Computed values

amorphous In-Ga-Zn-O (In:Ga:Zn = 1:1:2), H atom (neighbours Zn at 1.68 Å (which has 3 O), Zn at 1.81 Å (3 O); nearest O at 2.58 and 2.72 Å) at interstitial H (charge -1; as H on metal; nearest metals Zn at 1.7 Å, Zn at 1.8 Å, Zn at 2.8 Å, Zn at 3.0 Å and In at 3.0 Å) by r2SCAN (remark: such values missed their lab check, which had only other elements; a learned potential made the glass; usually not the lowest form at this charge) → quadrupole coupling C_Q of ²H -0.036 MHz, field-gradient asymmetry η 0.88
amorphous gallium-zinc oxide (5:1 Ga:Zn), H atom (neighbours Ga at 1.70 Å (which has 4 O), Zn at 1.72 Å (4 O); nearest O at 2.45 and 2.52 Å) at an O vacancy with one H 2.4 Å away (charge -1; as H on metal; the missing O was bonded to 3 Ga; the metals nearest to the vacant site are Ga at 1.5 Å, Ga at 1.7 Å, Ga at 2.1 Å, Ga at 3.1 Å and Zn at 3.4 Å) by HSE06 on r²SCAN geometries (remark: such values missed their lab check, which had only other elements; a learned potential made the glass; metals trap two of the electrons; the sign means little, as η is near 1) → quadrupole coupling C_Q of ²H 0.045 MHz, field-gradient asymmetry η 0.90
amorphous In-Ga-Zn oxide (In:Ga:Zn = 2:1:2), H atom (neighbours Ga at 1.58 Å (which has 3 O), Zn at 1.89 Å (4 O); nearest O at 2.71 and 2.74 Å) at an O vacancy holding one H (charge -1; as H on metal; the missing O was bonded to 1 Ga and 3 Zn; nearest metals Zn at 1.7 Å, Ga at 2.1 Å, Zn at 2.5 Å, Zn at 2.8 Å and In at 2.8 Å) by LAK on r²SCAN geometries (remark: such values missed their lab check, which had only other elements; a learned potential made the glass; it may ionize in a larger cell; metals trap two of the electrons, and in HSE06 such forms are almost never as stable as charge +1) → quadrupole coupling C_Q of ²H 0.085 MHz, field-gradient asymmetry η 0.18
amorphous gallium-zinc oxide (1:5 Ga:Zn), H atom (of a hydroxyl; nearest O at 0.995 and 1.65 Å; its O has Zn at 2.04 Å (which has 4 O), Zn at 2.12 Å (5 O), Zn at 2.34 Å (4 O)) at interstitial H (charge -1; as a hydroxyl; nearest metals Zn at 2.3 Å, Zn at 2.4 Å, Zn at 2.5 Å, Ga at 2.5 Å and Zn at 2.7 Å) by r2SCAN (remark: such values missed their lab check, which had only other elements; a learned potential made the glass; metals trap two of the electrons, and in HSE06 such forms are almost never as stable as charge +1; includes a lasting rearrangement of the glass) → quadrupole coupling C_Q of ²H 0.202 MHz, field-gradient asymmetry η 0.05
amorphous In-Ga-Zn-O (In:Ga:Zn = 1:2:1), H atom (of a hydroxyl; nearest O at 0.976 and 2.12 Å; its O has Ga at 1.89 Å (which has 5 O), Zn at 2.00 Å (4 O)) at interstitial H (charge +1; as a hydroxyl; nearest metals Ga at 2.4 Å, Zn at 2.6 Å, Ga at 2.7 Å, Ga at 3.3 Å and In at 3.4 Å) by LAK on r²SCAN geometries (remark: such values missed their lab check, which had only other elements; a learned potential made the glass) → quadrupole coupling C_Q of ²H 0.263 MHz, field-gradient asymmetry η 0.04
In2O3 (amorphous), H atom (of a hydroxyl; nearest O at 0.983 and 1.76 Å; its O has In at 2.34 Å (which has 6 O), In at 2.37 Å (6 O), In at 2.38 Å (5 O), In at 2.48 Å (6 O)) at interstitial H (charge -1; as a hydroxyl; nearest metals In at 2.4 Å, In at 2.6 Å, In at 2.6 Å, In at 2.9 Å and In at 2.9 Å) by LAK on r²SCAN geometries (remark: such values missed their lab check, which had only other elements; a learned potential made the glass; it may ionize in a larger cell; metals trap two of the electrons, and in HSE06 such forms are almost never as stable as charge +1; includes a lasting rearrangement of the glass) → quadrupole coupling C_Q of ²H 0.232 MHz, field-gradient asymmetry η 0.01
amorphous Ga2O3, H atom (neighbours Ga at 1.62 Å (which has 3 O), Ga at 1.92 Å (4 O); nearest O at 2.38 and 2.64 Å) at an O vacancy holding one H (charge +1; as H on metal; the missing O was bonded to 3 Ga; nearest metals Ga at 1.9 Å, Ga at 2.0 Å, Ga at 2.4 Å, Ga at 2.8 Å and Ga at 3.6 Å) by LAK on r²SCAN geometries (remark: such values missed their lab check, which had only other elements; a learned potential made the glass) → quadrupole coupling C_Q of ²H 0.074 MHz, field-gradient asymmetry η 0.24
amorphous In-Ga-Zn-O (In:Ga:Zn = 3:2:1), H atom (neighbours Ga at 1.51 Å (which has 3 O); nearest O at 2.65 and 2.67 Å; H at 2.10 Å) at an O vacancy holding two H (charge 0; as two H on metals; the missing O was bonded to 1 In and 2 Ga; nearest metals Ga at 2.1 Å, In at 2.1 Å, Ga at 2.4 Å, Ga at 3.2 Å and In at 3.7 Å) by LAK on r²SCAN geometries (remark: such values missed their lab check, which had only other elements; a learned potential made the glass) → quadrupole coupling C_Q of ²H 0.090 MHz, field-gradient asymmetry η 0.03
amorphous indium-gallium oxide (1:2 In:Ga), H atom (of a hydroxyl; nearest O at 0.986 and 1.74 Å; its O has Ga at 1.86 Å (which has 4 O), In at 2.26 Å (5 O)) at interstitial H (charge -1; as a hydroxyl; nearest metals Ga at 2.4 Å, In at 2.7 Å, Ga at 2.8 Å, Ga at 3.1 Å and Ga at 3.2 Å) by HSE06 on r²SCAN geometries (remark: such values missed their lab check, which had only other elements; a learned potential made the glass; metals trap two of the electrons, and in HSE06 such forms are almost never as stable as charge +1; includes a lasting rearrangement of the glass) → quadrupole coupling C_Q of ²H 0.232 MHz, field-gradient asymmetry η 0.09
amorphous indium-zinc oxide (5:1 In:Zn), H atom (of a hydroxyl; nearest O at 1.000 and 1.55 Å; its O has Zn at 1.91 Å (which has 3 O), Zn at 1.96 Å (4 O)) at interstitial H (charge -1; as a hydroxyl; nearest metals Zn at 2.4 Å, Zn at 2.4 Å, Zn at 2.5 Å, In at 2.5 Å and In at 3.1 Å) by HSE06 on r²SCAN geometries (remark: such values missed their lab check, which had only other elements; a learned potential made the glass; metals trap two of the electrons, and in HSE06 such forms are almost never as stable as charge +1; includes a lasting rearrangement of the glass) → quadrupole coupling C_Q of ²H 0.187 MHz, field-gradient asymmetry η 0.01
amorphous In-Ga-Zn-O (In:Ga:Zn = 5:1:6), H atom (neighbours Zn at 1.73 Å (which has 3 O), In at 1.81 Å (5 O); nearest O at 2.57 and 2.67 Å) at an O vacancy holding one H (charge -1; as H on metal; the missing O was bonded to 2 In and 2 Zn; nearest metals Zn at 2.0 Å, In at 2.0 Å, Zn at 2.2 Å, In at 2.4 Å and Zn at 3.1 Å) by HSE06 on r²SCAN geometries (remark: such values missed their lab check, which had only other elements; a learned potential made the glass; it may ionize in a larger cell; metals trap two of the electrons, and in HSE06 such forms are almost never as stable as charge +1) → quadrupole coupling C_Q of ²H 0.067 MHz, field-gradient asymmetry η 0.32
amorphous indium-zinc oxide (1:2 In:Zn), H atom (neighbours Zn at 1.60 Å (which has 3 O), In at 1.82 Å (5 O); nearest O at 2.37 and 2.43 Å) at interstitial H (charge -1; as H on metal; nearest metals Zn at 1.6 Å, In at 1.8 Å, Zn at 2.4 Å, Zn at 2.9 Å and Zn at 3.1 Å) by r2SCAN (remark: such values missed their lab check, which had only other elements; a learned potential made the glass; usually not the lowest form at this charge) → quadrupole coupling C_Q of ²H 0.099 MHz, field-gradient asymmetry η 0.11
amorphous In-Ga-Zn-O (In:Ga:Zn = 1:3:2), H atom (of a hydroxyl; nearest O at 0.971 and 2.06 Å; its O has Ga at 1.88 Å (which has 5 O), Zn at 2.10 Å (5 O)) at an O vacancy holding two H (charge +2; as one H on metal and a hydroxyl; the missing O was bonded to 1 Ga and 3 Zn; nearest metals Zn at 1.8 Å, Zn at 1.9 Å, Ga at 2.2 Å, Zn at 2.9 Å and Ga at 3.3 Å) by r2SCAN (remark: such values missed their lab check, which had only other elements; a learned potential made the glass) → quadrupole coupling C_Q of ²H 0.277 MHz, field-gradient asymmetry η 0.07
amorphous In-Ga-Zn-O (In:Ga:Zn = 2:1:3), H atom (neighbours Ga at 1.55 Å (which has 3 O), Zn at 1.89 Å (4 O); nearest O at 2.47 and 2.64 Å) at interstitial H (charge -1; as H on metal; nearest metals Ga at 1.6 Å, Zn at 1.9 Å, Zn at 3.1 Å, In at 3.2 Å and In at 3.3 Å) by r2SCAN (remark: such values missed their lab check, which had only other elements; a learned potential made the glass; usually not the lowest form at this charge; includes a lasting rearrangement of the glass) → quadrupole coupling C_Q of ²H 0.094 MHz, field-gradient asymmetry η 0.08
amorphous gallium-zinc oxide (1:2 Ga:Zn), H atom (neighbours Zn at 1.75 Å (which has 3 O), Zn at 1.79 Å (3 O), Zn at 1.90 Å (4 O); nearest O at 2.54 and 2.55 Å) at interstitial H (charge -1; as H on metal; nearest metals Zn at 1.7 Å, Zn at 1.8 Å, Zn at 1.9 Å, Zn at 2.6 Å and Zn at 3.3 Å) by LAK on r²SCAN geometries (remark: such values missed their lab check, which had only other elements; a learned potential made the glass; usually not the lowest form at this charge) → quadrupole coupling C_Q of ²H -0.039 MHz, field-gradient asymmetry η 0.55
amorphous In-Ga-Zn oxide (In:Ga:Zn = 4:2:3), H atom (neighbours Ga at 1.67 Å (which has 2 O), Zn at 1.84 Å (3 O); nearest O at 2.73 and 2.77 Å) at an O vacancy holding two H (charge 0; as two H on metals; the missing O was bonded to 1 In, 1 Ga and 2 Zn; nearest metals Ga at 1.6 Å, Zn at 1.9 Å, In at 2.5 Å, Zn at 2.7 Å and Zn at 3.4 Å) by r2SCAN (remark: such values missed their lab check, which had only other elements; a learned potential made the glass) → quadrupole coupling C_Q of ²H 0.049 MHz, field-gradient asymmetry η 0.54
amorphous indium-zinc oxide (1:5 In:Zn), H atom (of a hydroxyl; nearest O at 1.011 and 1.58 Å; its O has Zn at 2.03 Å (which has 4 O), In at 2.24 Å (6 O), In at 2.26 Å (5 O)) at interstitial H (charge +1; as a hydroxyl; nearest metals Zn at 2.3 Å, Zn at 2.4 Å, In at 2.5 Å, In at 2.7 Å and Zn at 2.9 Å) by LAK on r²SCAN geometries (remark: such values missed their lab check, which had only other elements; a learned potential made the glass) → quadrupole coupling C_Q of ²H 0.163 MHz, field-gradient asymmetry η 0.07
amorphous indium-zinc oxide (2:1 In:Zn), H atom (of a hydroxyl; nearest O at 0.974 and 1.84 Å; its O has Zn at 1.91 Å (which has 4 O), In at 2.29 Å (6 O)) at an O vacancy holding two H (charge +2; as one H on metal and a hydroxyl; the missing O was bonded to 4 In; nearest metals In at 2.1 Å, In at 2.3 Å, In at 2.3 Å, In at 2.7 Å and Zn at 3.7 Å) by r2SCAN (remark: such values missed their lab check, which had only other elements; a learned potential made the glass) → quadrupole coupling C_Q of ²H 0.260 MHz, field-gradient asymmetry η 0.08
amorphous indium-gallium oxide (1:5 In:Ga), H atom (of a hydroxyl; nearest O at 0.974 and 2.07 Å; its O has Ga at 1.89 Å (which has 4 O), Ga at 2.03 Å (6 O)) at interstitial H (charge +1; as a hydroxyl; nearest metals Ga at 2.3 Å, Ga at 2.5 Å, Ga at 2.5 Å, Ga at 2.7 Å and Ga at 3.2 Å) by r2SCAN (remark: such values missed their lab check, which had only other elements; a learned potential made the glass) → quadrupole coupling C_Q of ²H 0.265 MHz, field-gradient asymmetry η 0.10
amorphous indium-zinc oxide (1:1 In:Zn), H atom (neighbours Zn at 1.65 Å (which has 3 O), In at 1.97 Å (5 O); nearest O at 2.69 and 2.82 Å) at an O vacancy holding one H (charge +1; as H on metal; the missing O was bonded to 3 In and 1 Zn; nearest metals Zn at 1.8 Å, In at 2.2 Å, In at 2.3 Å, In at 2.8 Å and In at 2.9 Å) by HSE06 on r²SCAN geometries (remark: such values missed their lab check, which had only other elements; a learned potential made the glass) → quadrupole coupling C_Q of ²H 0.045 MHz, field-gradient asymmetry η 0.85
a-InGaZnO4 cooled at a rate of 270 × 10¹² K/s, H atom (neighbours Zn at 1.70 Å (which has 3 O), Zn at 1.73 Å (3 O), Zn at 2.21 Å (4 O); nearest O at 2.60 and 2.62 Å) at an O vacancy holding one H (charge -1; as H on metal; the missing O was bonded to 1 In, 1 Ga and 2 Zn; nearest metals Ga at 1.7 Å, Zn at 1.9 Å, In at 2.1 Å, Zn at 2.2 Å and Zn at 3.4 Å) by r2SCAN (remark: such values missed their lab check, which had only other elements; a learned potential made the glass; metals trap two of the electrons, and in HSE06 such forms are almost never as stable as charge +1) → quadrupole coupling C_Q of ²H 0.062 MHz, field-gradient asymmetry η 0.05
amorphous In-Ga-Zn oxide (In:Ga:Zn = 3:1:1), H atom (neighbours In at 1.85 Å (which has 5 O), In at 2.03 Å (5 O); nearest O at 2.44 and 2.55 Å) at interstitial H (charge -1; as H on metal; nearest metals In at 1.8 Å, In at 2.0 Å, Ga at 3.2 Å, Zn at 3.3 Å and Ga at 3.5 Å) by HSE06 on r²SCAN geometries (remark: such values missed their lab check, which had only other elements; a learned potential made the glass; usually not the lowest form at this charge) → quadrupole coupling C_Q of ²H 0.043 MHz, field-gradient asymmetry η 0.54
amorphous gallium-zinc oxide (1:1 Ga:Zn), H atom (neighbours Zn at 1.57 Å (which has 3 O), Zn at 1.99 Å (4 O); nearest O at 2.58 and 2.60 Å) at interstitial H (charge -1; as H on metal; nearest metals Zn at 1.6 Å, Zn at 2.0 Å, Zn at 3.2 Å, Ga at 3.2 Å and Zn at 3.5 Å) by r2SCAN (remark: such values missed their lab check, which had only other elements; a learned potential made the glass; usually not the lowest form at this charge) → quadrupole coupling C_Q of ²H 0.057 MHz, field-gradient asymmetry η 0.34
amorphous indium-zinc oxide (1:3 In:Zn), H atom (neighbours Zn at 1.68 Å (which has 3 O), In at 1.86 Å (6 O), Zn at 2.24 Å (4 O); nearest O at 2.40 and 2.41 Å) at interstitial H (charge -1; as H on metal; nearest metals Zn at 1.7 Å, In at 1.9 Å, Zn at 2.2 Å, In at 2.5 Å and Zn at 2.9 Å) by LAK on r²SCAN geometries (remark: such values missed their lab check, which had only other elements; a learned potential made the glass; usually not the lowest form at this charge) → quadrupole coupling C_Q of ²H 0.051 MHz, field-gradient asymmetry η 0.61